| compound | symmetry | case | theory | remark | result |
|---|---|---|---|---|---|
| a free-standing (100) film of 6 cation layers cut from polar orthorhombic (Pca21) ZrO2 | - | polar axis c, 1×2 cell, bare, doped with 1 Al for Zr and 1 F for O per 51 Å² cell, dopants in the middle layers | one-shot HSE06 on r2SCAN+rVV10 orbitals and geometries | not checked against measurements; the doped film is only metastable; the k-mesh can miss a band edge | ionization energy (IE) on the side with the higher vacuum energy 8.35 eV; ionization energy of the surface with the lower vacuum level 8.30 eV; higher-vacuum-level-side electron affinity 3.12 eV; χ (surface with lower E_vac) 3.07 eV; calculated VBM–CBM gap (counting any surface states) 5.23 eV |
| Be on Ti's site in amorphous TiB2 | - | mean over sites | PBEsol on r2SCAN geometries | not checked against measurements; a learned potential made the glass; some hops differ from the host atom's; some hops end in hardly any well; sites were chosen for an easy hop of the host's atom | vacancy-mechanism activation energy referenced to Ti self-diffusion, ΔE_m − E_b with E_b positive for attraction -1.43 eV |
| amorphous ternary oxide containing gallium and zinc in a mole ratio of 5 to 1 | - | O atom (bonded to 3 Ga; 3.24 Å from the defect) at interstitial H (charge -1; as a hydroxyl; nearest metals Zn at 2.3 Å, Ga at 2.3 Å, Ga at 2.4 Å, Ga at 2.7 Å and Ga at 3.0 Å) | r²SCAN | not checked against measurements; a learned potential made the glass; metals trap two of the electrons; includes a lasting rearrangement of the glass; without the cell's charged background, about 0.2 eV higher per unit of positive charge; with the core hole its sign may differ | O 1s XPS binding energy shift (initial-state approximation) referenced to the mean of all O sites in the defect-free film -0.44 eV; initial-state O 1s core-level binding energy shift relative to the same atom in the defect-free structure -0.10 eV |
| hafnium oxide (HfO2) | Pca2_1, orthorhombic | Sc–C defect pair (ScHf–CO), charge 0, spin 1/2, on the O site with 3 Hf at a mean 2.10 Å, about C1 symmetry, nucleus: O with 3 Hf at 2.04 to 2.12 Å, 2.65 Å from the atom with the most spin | HSE | this charge is never the stable one; the electron may be partly the host's own | a_iso(¹⁷O) -10.6 MHz; A_dip(¹⁷O) (A∥ = A_iso + 2A_dip) -4.10 MHz; ¹⁷O C_Q 1.79 MHz; EFG asymmetry parameter η 0.37; integrated spin magnetization in the atom's Voronoi volume 0.029 electrons; s contribution to the site's PAW-sphere spin magnetisation 0.001 electrons |
| a-In–Ga–Zn–O with cation ratio In:Ga:Zn = 1:2:1 | - | O atom (bonded to 2 In, 1 Ga and 1 Zn; 3.61 Å from the defect) at an O vacancy (charge +2; the missing O was bonded to 1 In, 1 Ga and 1 Zn; nearest metals Zn at 2.4 Å, Ga at 2.8 Å, In at 2.9 Å, Ga at 3.1 Å and Ga at 3.2 Å) | HSE06 on r2SCAN geometries | such values missed their lab check; a learned potential made the glass | ¹⁷O NMR quadrupolar coupling parameter C_Q 5.84 MHz |
| parallel WSi2N4 bilayer sliding from AbBcBbA BcCaCcB to AbBcBbA CaAbAaC stacking | - | under a normal load of 1 GPa, stacking sequence read from the bottom, uppercase = anion | LDA | not checked against measurements | lattice parameter fixed to that of the isolated monolayer 2.885 Å; change in the vacuum-to-vacuum electric potential difference, top minus bottom -369.1 mV; reversible 2D polarisation P_⊥ (half the absolute change in perpendicular dipole moment per unit area) 1.634 pC/m; sliding activation barrier E_a 14.39 meV per unit cell; area-normalised energy barrier to interlayer sliding 1.996 meV/Å²; maximum interlayer shear stress 601 MPa |
| freestanding ZrO2 membrane with (100) faces and 8 cation layers, derived from the tetragonal P42/nmc polymorph | - | indexed with a = 3.6 Å, b = 3.6 Å, c = 5.2 Å, O adatoms in a peroxo configuration, 3 per 37 Å² cell on each face | one-shot HSE06 on r2SCAN+rVV10 orbitals and geometries | not checked against measurements; it may have no barrier to the lower form; only metastable; the k-mesh can miss a band edge | electron affinity from the bulk band edge for the surface with the higher vacuum level 3.87 eV; electron affinity measured from the bulk E_C to the lower of the two surface vacuum levels 3.48 eV |
| elementary step HCOOH* → CHOH* + O* on CH2CHCH2-covered Ir(211) with 1.8 preadsorbed CH2CHCH2 per nm² | - | surface cell area 1.09 nm² | rev-vdW-DF2 | this method missed its lab check on clean surfaces' barriers; any barrier to entering the layer is left out | TS energy vs. gas-phase reactant -0.38 eV |
| bare (110)-oriented tantalum surface | - | As atom (bonded to 4 Ta of the surface) of reacted AsH3 (split into As (on Ta) and 3 × H (on Ta)), coverage = 0.81/nm2 | r2SCAN ΔSCF on r2SCAN+rVV10 geometries | its lab check passed, but had no case like this; its calibration, in a metal, may not carry over; other products may be lower | As 3d5/2 binding energy (referenced to the Fermi level, calibrated to one measured line) 39.66 eV |
| regular Si-Si bond site in the near-interface region of SiO2 on (001)-oriented Si0.5Ge0.5 pseudomorphically strained to Si | - | 1.6 Å from interface 1 on the Si0.5Ge0.5 side | HSE | one site in one model; one charge is only metastable; this method missed its lab check | Fermi level position above the Si0.5Ge0.5 VBM where the stable charge state changes between +1 and 0 -1.39 eV |
| zinc-blende indium phosphide | F-43m, cubic | Sb at the In position (SbIn), ground-state structure at each charge state q | r²SCAN | - | Ω_rel at q = 0 12.4 Å3; strain derivative of the formation energy in charge state 0 under tensile biaxial strain in the (001) plane -48 meV/%; strain derivative of the defect formation energy under uniaxial tension along [110], charge state 0 -24 meV/% |
| cubic yttrium oxide | - | vacancy–Ge defect pair (VO–GeY), ground-state structure at each charge state q | HSE | an unsure charge correction; energies and stresses disagree on it; its two charges lie on unlike sites or axes; not checked against measurements | pressure coefficient of ε(+3/+1) − E_V 1 meV/GPa; linear pressure coefficient of E_CBM − ε(+3/+1) 28 meV/GPa |